compound  case  functional  lowest Wiberg bond order from Hf to the ligand's carbonyl O  highest Wiberg bond order from Hf to the ligand's carbonyl O  WBI_min(Hf–OH)  largest Wiberg index between hafnium and any coordinated OH⁻  Wiberg bond index (WBI) of the Hf–water bond
neutral complex [Hf(C5H7O2)2(OH)2(H2O)] in water  pentagonal bipyramidal, singlet, ligand bound by 4 carbonyl O; ligand, in any protonation state: acetylacetonate  ωB97M-V/SMD//B3LYP-D4 with no outer waters  0.41  0.47  0.74  0.81  0.31